B3LYP-D4/C-PCM run on second transition state for Ge–Si bond cleavage in the SiGe cluster model GeH(SiH₃)₂-SiH₃ by HF and H₃O⁺ in aqueous solution, 3 further explicit waters, etchant at 1 mol/L, its parts already together, dissociative path; at this point: Ge-F forms finished: Ge–Si(leaving group) distance = 3.368 Å, imaginary-mode frequency νi (magnitude) = 135 cm-1, bond-forming Ge–F distance = 2.451 Å, angle θ between the incipient bond and the bond to the leaving group (LG) = 55 °
B3LYP-D4/C-PCM run on the first transition state in the aqueous cleavage of the Ge-Si bond of Ge(SiH3)(OH)2-SiH3 (a cluster model of SiGe) by HF, 2 further explicit waters, etchant at 1 mol/L, direct path with no adduct; at this point: Ge-F forms, Ge-Si breaks and 2 H transfers finished: Ge–Si(leaving group) distance = 3.701 Å, imaginary-mode frequency νi (magnitude) = 45 cm-1, bond-forming Ge–F distance = 1.811 Å, angle θ between the incipient bond and the bond to the leaving group (LG) = 157 °
B3LYP-D4/C-PCM run on the transition state in the aqueous cleavage of the Ge-Si bond of GeH2(SiH3)-SiH3 (a cluster model of SiGe) by HF2⁻, no further explicit waters, etchant at 1 mol/L, direct path with no adduct; at this point: 2 Ge-F bonds form, Ge-Si breaks and H transfer finished: Ge–Si(leaving group) distance = 3.526 Å, imaginary-mode frequency νi (magnitude) = 293 cm-1, bond-forming Ge–F distance = 1.835 Å, angle θ between the incipient bond and the bond to the leaving group (LG) = 159 °
B3LYP-D4/C-PCM run on transition state in the aqueous oxidation of the Ge-Si bond of Ge(SiH3)3-SiH3 (a cluster model of SiGe) by H2O2 with HCl, 3 further explicit waters, etchant at 1 mol/L, its parts already together, one-step oxidation; at this point: Ge-O forms, Si-O forms, Ge-Si breaks, O-O breaks and H transfer finished: Ge–Si(leaving group) distance = 2.500 Å, imaginary-mode frequency νi (magnitude) = 584 cm-1, bond-forming Ge–O distance = 2.653 Å, angle θ between the incipient bond and the bond to the leaving group (LG) = 50 °